We ran r2SCAN+U on orthorhombic thulium orthochromite (Pnma) (evaluated at temperature T = 300 K) and found that its lattice thermal conductivity is 8.7 W/(m K), its isotopically pure lattice thermal conductivity is 8.7 W/(m K), its lattice thermal conductivity in 100 nm grains is 4.8 W/(m K), its lattice thermal diffusivity is 2.9 mm²/s, its isochoric heat capacity is 2.94 MJ/(m³ K) and its heat capacity weighted anharmonic linewidth percent of frequency is 1.5.

We ran r2SCAN on orthorhombic ZnLa2O4 (Pnma) (evaluated at temperature T = 300 K) and found that its lattice thermal conductivity is 3.7 W/(m K), its isotopically pure lattice thermal conductivity is 3.7 W/(m K), its lattice thermal conductivity in 100 nm grains is 2.4 W/(m K), its lattice thermal diffusivity is 1.8 mm²/s, its isochoric heat capacity is 2.03 MJ/(m³ K) and its heat capacity weighted anharmonic linewidth percent of frequency is 3.4.

When orthorhombic TiMnSr4O8 (Cmmm) (evaluated at temperature T = 600 K) is calculated with r2SCAN+U, the lattice thermal conductivity (a) is 4.2 W/(m K), the lattice thermal conductivity (b) is 3.2 W/(m K) and the lattice thermal conductivity (c) is 4.2 W/(m K).

When MgB2O4 (C2/c) (at 600 K) is calculated with r2SCAN, the lattice thermal conductivity (a) is 7.6 W/(m K), the lattice thermal conductivity (b) is 9.9 W/(m K) and the lattice thermal conductivity (c) is 15 W/(m K).